| formula | system | method | remark | core-level Mo 3d5/2 binding energy (from the vacuum level of the adsorbate-free surface, calibrated to one measured line) [eV] |
|---|---|---|---|---|
| bare h-La2O3(0001) | Mo atom (bonded to 6 C) of intact adsorbed Mo(CO)6, coverage 0.83 per nm² | r2SCAN ΔSCF on r2SCAN+rVV10 geometries | its lab check passed, but had no case like this; its calibration, in a metal, may not carry over; a bond of the surface opens; a little less sure, as it converged slowly; less sure for a transition metal in a compound | 232.66 |